- TaMn₂ Laves phase, (0001)-plane biaxial strain: +1.6%: PBEsol strain perpendicular to the (0001) plane -1.402 %